| Compound | Theory | Remark | Result |
|---|---|---|---|
| P-4m2 InGaAs2(100) [zincblende (110)] on I-42d ZnSnAs2(110) | r²SCAN+rVV10 | - | ideal work of adhesion 1.57 J m⁻²; min. cross-interface atomic distance 2.43 Å; interface dipole 0.06 eV |
| Pb(111) on a B-type pentoxide-type Nb2O5(110) substrate | r²SCAN+rVV10 | this method failed a lab check: a work of adhesion's change between two substrates | separation work 0.53 J m⁻²; W_ad (capped at 2γ_metal) 0.53 J m⁻²; contact angle 82 deg |
| Im-3m W(100) on R3m GeTe(11-20) | r²SCAN+rVV10 | this method failed a lab check: work of separation | ideal work of separation (W_sep) 3.28 J m⁻² |
| orthorhombic Ba2ZnSb2(110) on tetragonal AgGaSe2(101) | r²SCAN+rVV10 | - | ideal work of separation (W_sep) 0.93 J m⁻²; smallest cross-interface atomic separation 2.66 Å; interface dipole -2.26 eV |